formula & space group & system & method & remark & formation energy per atom [eV/atom] & experiment \\
\hline
δ-Ni2Al3 & - & - & r2SCAN & - & -0.64 & formation enthalpy -67.5 kcal/mol, or -0.585 eV/atom (298 K) \\
Hg19Rb5 & I4/m & - & r2SCAN & - & -0.24 & - \\
Mn2Pt5Zn & Pbam & - & r2SCAN & - & -0.61 & - \\
Bi2La8Sb3AsTe2 & P-1 & - & r2SCAN & - & -1.63 & - \\
Sr8Si3GeO16 & P1 & - & AM05 & doubtful: it includes the strain energy of another functional's geometry & -3.04 & - \\
Sc3Zn4Al2 & C2/m & - & OFR2 & doubtful: it includes the strain energy of another functional's geometry & -0.44 & - \\
Ni6PdAgLa4As8 & I-42m & - & TM & doubtful: it includes the strain energy of another functional's geometry & -0.89 & - \\
Au6SrBa2 & P6/mmm & - & PET-OMAD-S (machine-learned potential) & - & -0.64 & - \\
Rh3MnTi4 & P4/mmm & - & mBEEF & doubtful: it includes the strain energy of another functional's geometry & -0.74 & - \\
Rh4UYB4C2 & Cmmm & - & r2SCAN & doubtful & -0.62 & - \\
WNbS3Se & Pm & isolated sheet, 1 layer & TM & doubtful: it includes the strain energy of another functional's geometry & -0.93 & - \\
Li2IrI2Br4 & C2/m & - & rVV10 & - & -1.04 & - \\